With PBEsol ΔSCF on r²SCAN+rVV10 geometries, we obtain for a Si atom (in C4H10OSi; bonded to O and C, and to 2 O of the surface) of the adsorbed product of the step O-H* + O-Si(nPr)(OMe)2* → (O)2Si(nPr)(OMe)* + MeOH (earlier: Si(nPr)(OMe)3 binds at O-H and loses OMe as MeOH) on non-crystalline SiO₂ carrying 4.1 OH per nm² of surface (at a coverage of 0.69/nm²) (remark: not checked against measurements; one small patch, and a learned potential made the glass; the surface is metastable, as it has a lower form; the product may have lower forms) a core-level Si 2p3/2 binding-energy shift (relative to Si bonded to 3 O and C in gaseous Si(nPr)(OMe)3) of 0.95 eV.

Calculations on a Si atom (in H9NSi3; bonded to 3 H and N) of reacted trisilylamine (rearranged) on clean TiN(100) surface (at a coverage of 0.86/nm²) with RPBE ΔSCF on r²SCAN+rVV10 geometries (remark: not checked against measurements; other products may be lower) yield a Si 2p3/2 binding energy shift relative to Si bonded to 3 H and N in gas-phase SiH₃(NSi₂H₆), with the work function of the adsorbate-free surface added of -2.66 eV.

Calculations on a Si atom (in SiH; bonded to H, and to 3 Ir of the surface) of reacted SiH2 (split into SiH (on Ir) and H (on Ir)) on clean Ir(111) (at a coverage of 0.98/nm²) with r²SCAN ΔSCF on r²SCAN+rVV10 geometries (remark: not checked against measurements; other products may be lower) yield a XPS chemical shift of Si 2p3/2 vs. Si bonded to 2 H in SiH₂(g) (adsorbate-free surface work function added) of -3.24 eV, an initial-state Si 2p3/2 binding energy shift (vs. Si bound to 2 H in gaseous SiH₂, work function of the adsorbate-free surface added) of 1.04 eV and a Si 2p3/2 binding-energy shift due to final-state effects, relative to silicon bonded to 2 hydrogen atoms in gaseous SiH₂, after adding the work function of the surface without adsorbates of -4.28 eV.

Calculations on a Si atom (in Cl3Si; bonded to 3 Cl, and to O of the surface) of reacted SiCl4 (split into Cl3Si (on O) and Cl (on Ga)) on non-crystalline InGaZnO₄ carrying 6.9 OH per nm² of surface (at a coverage of 0.86/nm²) with r²SCAN ΔSCF on r²SCAN+rVV10 geometries (remark: not checked against measurements; one small patch, and a learned potential made the glass; the surface is metastable, as it has a lower form; other products may be lower) yield a Si 2p3/2 CLS relative to Si coordinated to 4 Cl in an isolated SiCl₄ molecule of -1.85 eV, an initial-state contribution to the Si 2p3/2 core-level shift relative to Si bonded to 4 Cl in gas-phase SiCl₄ of -0.90 eV and a final-state contribution to the Si 2p3/2 core-level shift relative to Si bonded to 4 Cl in gas-phase SiCl₄ of -0.95 eV.